crystal  space group  system  method  result
Y2GeI2  R-3m  2D form, layer count 2  LDA  E_vac − E_CBM 4.67 eV
LiSbSe2  -  2D form, in-plane strain εxx = εyy = +1%  TPSS  E_vac − E_CBM 4.51 eV
disilicon carbide (Si2C)  C222_1  -  r²SCAN  mass per unit volume 3.062 g/cm^3; average nearest-neighbor distance 1.929 angstrom; length of lattice vector a 7.113 angstrom; cell parameter along the b axis 7.280 angstrom; cell parameter along the c axis 5.714 angstrom; mean Si–neighbor distance (4 nearest neighbors) 2.155 angstrom
zinc-blende SiGe  F-43m  (110) surface, 11.9 Å film, hydrogen-capped  LDA  E_vac − E_CBM 3.68 eV
(10-10)-oriented Sc2GaN3 surface  P-3m1  8.1-Å-thick slab  PBE  E_vac − E_CBM 3.18 eV
Bi3SbSTe5  P1  -  PBE+D3(BJ)  V/N 32.2 Å³ per atom
Mg2SnS3  P-3m1  (10-10) surface, 9.8 Å film  r²SCAN  surface energy per unit area 0.68 J/m²
ZrBeSi  Cmcm  neutral beryllium-on-silicon antisite defect, +0.75% biaxial epitaxial strain on (10-10) (ordered-phase indexing), 24-atom simulation cell  PBEsol  average outward breathing displacement of the defect's nearest neighbours -0.069 angstrom; maximum atomic displacement in the host lattice 0.072 angstrom